First-principles data

DFT-LDA predicts that monoclinic KAgGe₂H₆ in Pm (remark: doubtful: it relaxed to a cell whose proportions differ from the given one's by over 8%) has a calculated band gap of 1.44 eV.
GW (G₀W₀@r2SCAN) predicts that triclinic C₆H₄S₄ in P-1 (at 1 GPa) has a calculated band gap of 3.36 eV.
r2SCANh predicts that monoclinic Bi₂YInO₆ in Pc ((001)-plane biaxial strain: +2.4%) has a calculated band gap of 4.09 eV.
HSE predicts that hexagonal IrNi₅ in P-62m ((0001)-plane biaxial strain: -0.75%) has a calculated band gap of 0.00 eV.
HSE gives tetragonal ordered Ga₀.₂Al₀.₈N in I-4 (+1% [110] uniaxial strain) a calculated band gap of 4.54 eV.
GGA-PBEsol gives W10O29 in P2/m (+2.4% shear strain between [001] and [010]) a calculated band gap of 0.00 eV.
HSE12 predicts that rhombohedral Na₄ZnP₂ in R-3m (in the Na₄ZnAs₂ lattice) has a calculated band gap of 1.62 eV.
r²SCAN gives tetragonal FeCo₄AgGa₂ in P4/mmm (in the FeRh₄AgGa₂ lattice) a calculated band gap of 0.00 eV.